Simulation summary

Crystal	Case	Functional	Remark	Intrinsic-atomic-orbital (IAO) charge of O (ground state) [e]
model structure 2 for the SiO2-on-Si(111) system	O atom (bonded to 2 Si at 1.60 to 1.62 Å with an angle of 161°; 4.1 Å from the defect's centre; 1.9 Å into the amorphous SiO2 from the interface) at a Si dangling bond (backed by three Si, a centre of the Pb family) (charge 0; spin moment 1 μB; 1.1 Å into the Si from the interface) in a stack	HSE	one small model of the interface	-0.91
HfO2/SiO2/(110) Si heterostructure	O atom (bonded to 4 Hf at 2.04 to 2.78 Å; 2.6 Å from the defect's centre; 1.0 Å into the amorphous HfO2 from the SiO2/HfO2 interface nearest the channel's upper face) at an O vacancy (charge +1; spin moment 1 μB; 1.5 Å into the amorphous HfO2 from the SiO2/HfO2 interface nearest the channel's upper face) in a stack	HSE	one small model of the interface	-0.78
SiO2/Si0.5Ge0.5(001) strained to Si	O atom (bonded to 2 Si at 1.65 Å with an angle of 127°; 2.5 Å from the defect's centre; 1.4 Å into the Si0.5Ge0.5 from the interface) at interstitial H (charge 0; spin moment 1 μB; 0.6 Å into the amorphous SiO2 from the interface) in a stack	HSE	one small model of the interface; the alloy is an ordered stand-in; includes a wider rearrangement of the stack	-0.89
Al2O3-covered Si(001)	O atom (bonded to 3 Al at 1.76 to 1.99 Å; 2.4 Å from the defect's centre; 5.1 Å into the amorphous Al2O3 from the interface) at an O vacancy (charge 0; 6.7 Å into the amorphous Al2O3 from the interface) in a stack	HSE	one small model of the interface; includes a wider rearrangement of the stack	-0.90
cation-terminated In0.5Ga0.5As(001) capped with Al2O3	O atom (bonded to 1 Si at 1.57 Å and 1 Al at 1.90 Å with an angle of 151°; bonded to the added Si; 0.4 Å into the amorphous Al2O3 from the interface) at a Ga dangling bond (backed by two As and one O) with Si in place of the Ga (charge +2; 0.9 Å into the In0.5Ga0.5As from the interface) in a stack	HSE	one small model of the interface; the alloy is an ordered stand-in; includes a wider rearrangement of the stack; the defect has rebonded away from its first site	-0.83
bilayer of a-HfO2 on top of a-InGa3Zn2O8	O atom (bonded to 2 Ga at 1.96 to 1.99 Å, 1 In at 2.07 Å and 1 Zn at 2.15 Å; 4.0 Å from the defect's centre; 2.6 Å into the amorphous InGa3Zn2O8 from the interface) at an O vacancy with 2 N in place of 2 O beside it (charge 0; 0.2 Å into the amorphous InGa3Zn2O8 from the interface) in a stack	HSE	one small model of the interface; includes a wider rearrangement of the stack; atoms move off their sites	-0.86
bilayer of a-HfO2 on top of a-InGaZnO4	O atom (bonded to 1 O at 1.46 Å and 2 Hf at 2.25 to 2.29 Å; bonded to the added O; 1.9 Å into the amorphous HfO2 from the interface) at interstitial O (charge 0; 0.5 Å into the amorphous HfO2 from the interface) in a stack	HSE	one small model of the interface	-0.43
HfO2-covered Si(001)	O atom (bonded to 1 Si at 1.63 Å and 1 Hf at 2.08 Å with an angle of 131°; 2.0 Å from the defect's centre; 0.9 Å into the amorphous HfO2 from the interface) at a Si vacancy (charge 0; 0.4 Å into the Si from the interface) in a stack	HSE	one small model of the interface	-0.88